DFT results

With DFT-PBEsol, we obtain for a substitutional oxygen impurity at the boron site (site 1 of 2) in β-B₂Mo (1 of 16 replaced) a lattice constant a of 3.015 Å, a lattice constant c of 20.84 Å, a mean distance from the doped site to its 3 nearest neighbours of 2.120 Å and a change in volume per atom of 1.051 %.
Calculations on GeO₄Sn [Cmmm, no. 65] with HSE06+D3(BJ)-ATM yield a calculated band gap of 2.84 eV.
With DFT-PBEsol, we obtain for the (0 0 1) surface plane of C₃Nb₂Ta [Immm, no. 71] (19.0 Å thick) (remark: doubtful: it includes the strain energy of another functional's geometry) a surface energy of 3.39 J/m2.
With MACE-MPA-0 (machine-learned potential), we obtain for the (0 1 0) surface plane of Si₄VW [Cmmm, no. 65] (11.7 Å thick) a surface energy of 1.89 J/m2.
Calculations on a substitutional germanium impurity at the silicon site in SiTi [Cmmm, no. 65] (25% Ge doping, +1.2% biaxial strain in the (100) plane) with DFT-PBEsol yield a density of states within about 0.4 eV of the Fermi level of 0.601 states/eV per atom.
With DFT-r2SCAN, we obtain for CHfSiZr [Pmc2₁, no. 26] (remark: doubtful: the cell and its end members may not have kept one structure) an energy of mixing from Zr2CSi and Hf2CSi in the Pmc21 structure of -0.461 meV/atom.
With PET-OMAD-S (machine-learned potential), we obtain for the (1 0 0) surface plane of tetragonal rutile O₂V (9.1 Å thick) a surface energy of 0.73 J/m2.
Calculations on the (0 1 0) surface plane of O₅Ta₂ [Cmmm, no. 65] (12.9 Å thick) with DFT (LDA) yield an electron affinity of 5.06 eV. Measurements on O5Ta2 (phase not stated) find an electron affinity of 3.3 eV.
Calculations on a 2D sheet of MoS₄W [Cm, no. 8] (1L nanosheet) with PBE+D3(BJ) yield a cleavage energy of 0.54 J/m2.
Calculations on the (11-20) surface of BaSi2 [P6/mmm] (4.1 Å film) with DFT-PBE (remark: doubtful: it includes the strain energy of another functional's geometry) yield a surface energy of 0.56 J/m2.
Calculations on Al₃NiRu₂ [P3̄m1, no. 164] with revPBE yield a density of states within about 0.4 eV of the Fermi level of 0.265 states/eV per atom.
Calculations on a (110)-oriented film of AsGa (thickness: approx. 10 Å) with HSE06@PBE yield an ionization energy of 5.31 eV.
Calculations on a neutral oxygen vacancy (site 3 of 4) in FeLiO₄Ti [C2, no. 5] (periodic cell with 28 atoms) with DFT-PBE (remark: doubtful: the moment doesn't fit the electron count, so bands are partly filled on this k-mesh) yield a net spin moment of the cell of 0.653 μB and a largest spin moment on one atom of 3.648 μB.
With PBE+D3(BJ), we obtain for a neutral rubidium vacancy in cubic perovskite F₃MgRb [Pm3̄m, no. 221] (supercell size: 40 atoms, reference: pure elements) (remark: doubtful: it includes the strain energy of another functional's geometry) a formation energy of 6.75 eV.
With WC, we obtain for CSi₅ [P6̄m2, no. 187] a density of states within about 0.4 eV of the Fermi level of 0.143 states/eV per atom.
With DFT-PBE, we obtain for a substitutional selenium impurity at the sulfur site in SSc [R3̄m, no. 166] (+3% (111) epitaxial strain, dopant fraction 1/16) a substitution energy of 0.51 eV.
With DFT (LDA), we obtain for Ge₄SeTe₃ [R3m, no. 160] a bulk modulus of 46 GPa.
With DFT-PBE, we obtain for the (1 1 0) surface plane of HfN₂Ti [P4/mmm, no. 123] (4.3 Å thick) a work function of 2.38 eV.
With MACE-MPA-0 (machine-learned potential), we obtain for CNTiW [P3m1, no. 156] an elastic constant C44 of 23.36 GPa and a Poisson's ratio (Hill average) of 0.382.
Calculations on GeN₄SiSn [P2₁/m, no. 11] with DFT (LDA) yield a hole mass (harmonic mean over directions) of 1.658 m_e, a shear modulus (Hill average) of 61.47 GPa, a Young's modulus (Hill average) of 166.2 GPa, a Poisson's ratio (Hill average) of 0.351 and a Vickers hardness (empirical estimate) of 9.283 GPa.
With optB88-vdW, we obtain for Mo₂ReS₈Ti [Pmm2, no. 25] a density of states within about 0.4 eV of the Fermi level of 0.442 states/eV per atom.
Calculations on Cl₂Sr [Pnnm, no. 58] with DFT-PBEsol yield a lattice constant a of 6.604 Å, a lattice constant b of 6.654 Å, a lattice constant c of 4.446 Å, a density of 2.695 g/cm³, a mean distance to the nearest neighbour of 2.872 Å and a shortest distance between two atoms of 2.872 Å. As measured, Cl2Sr (cubic, Fm-3m) has a density of 3.052 g/cm³ (298 K).
With DFT-PBE, we obtain for MnP-type PdSi a formation energy of -0.54 eV/atom. In experiments on PdSi (Pnma), the formation enthalpy is -57.8 kJ/mol.
Calculations on Al₃AsNP [Imm2, no. 44] with DFT-r2SCAN yield a calculated widest gap near the Fermi level of 0.867 eV and a calculated gap between filled and empty levels of 0.867 eV.
With DFT-PBEsol, we obtain for a neutral silicon antisite on the titanium site in C49-Si₂Ti (periodic cell with 30 atoms) a density of states within about 0.4 eV of the Fermi level of 0.310 states/eV per atom.
With DFT-PBEsol, we obtain for a neutral oxygen vacancy (next to 4 Mg and 2 Zn) in MgO₂Zn [P4/mmm, no. 123] (supercell size: 32 atoms, reference: pure elements) a formation energy of 5.65 eV.
With DFT (LDA), we obtain for the (10-10) surface of WC [P63/mmc] (12.6 Å film) (remark: doubtful: it includes the strain energy of another functional's geometry) a surface energy of 2.93 J/m2. Experimentally, WC (P-6m2) has a mean surface energy of 2.8 J/m².
With DFT-r2SCAN, we obtain for the (1 1 0) surface plane of HfSi₄Ti [F222, no. 22] (8.4 Å thick) a work function of 4.10 eV.
Calculations on the (0 0 1) surface plane of α-PbO2-type GeO₂ [Pbcn, no. 60] (4.8 Å thick) with DFT-PBEsol (remark: doubtful: it includes the strain energy of another functional's geometry) yield a surface energy of 0.94 J/m2.
With PET-OMat-S (machine-learned potential), we obtain for AuCu3Sn4 [C2/m] a volume of 20.6 Å³/atom.
Calculations on a neutral aluminum vacancy (site 3 of 3) in Al₃O₆Ti [R3, no. 146] (periodic cell with 40 atoms) with r2SCAN+D3(BJ) yield a net spin moment of the cell of 1 μB and a largest spin moment on one atom of 0.355 μB.
Calculations on a (001)-oriented film of O₂Zr (approximately 8 Å thick, with Se on the outermost O sites) with DFT-HSE06 yield a calculated smallest direct gap of 1.814 eV.